DFT results

crystal & case & theory & remark & core-level Br 3d5/2 binding energy (from the Fermi level, calibrated to one measured line) [eV] \\
\hline
clean CoSi$_2$(111) surface with Si–Co–Si trilayer termination & Br atom (bonded to Si and Co of the surface) of reacted TiBr4 (split into Br3Ti (on Co and Si) and Br (on Co and Si)), adsorption density 0.91 nm⁻² & r2SCAN ΔSCF on r2SCAN+rVV10 geometries & its lab check passed, but had no case like this; other products may be lower & 69.14 \\